Calculated properties

r2SCAN+rVV10 run on Ba2CaP2 (space group P21/c) finished: vibrational free energy at 50 K = 26 meV atom⁻¹, vibrational free energy at 100 K = 20 meV atom⁻¹, vibrational free energy at 200 K = -4 meV atom⁻¹, vibrational free energy at 298 K = -39 meV atom⁻¹, vibrational free energy at 600 K = -190 meV atom⁻¹, vibrational free energy at 1000 K = -449 meV atom⁻¹
r2SCAN+U run on Cr2P4O13 (space group P21/c) finished: root mean square displacement (RMSD) of Cr along the crystallographic a axis at 298 K = 0.059 Å, b-axis RMS displacement of Cr at 298 K = 0.060 Å, root-mean-square displacement of chromium along the c axis at 298 K = 0.065 Å, root mean square displacement (RMSD) of P along the crystallographic a axis at 298 K = 0.066 Å, b-axis RMS displacement of P at 298 K = 0.066 Å, root-mean-square displacement of phosphorus along the c axis at 298 K = 0.062 Å